According to SevenNet-0 (machine-learned potential), the (100) surface of BaMnAs2O8 (C2/m) (4.0 Å film) (remark: not the ground state) has a surface energy per unit area of 1.24 J/m^2.

At the r²SCAN level, the (010) surface of MgZnS2 (Pmc21) (6.8 Å film) shows a surface energy per unit area of 0.61 J/m^2.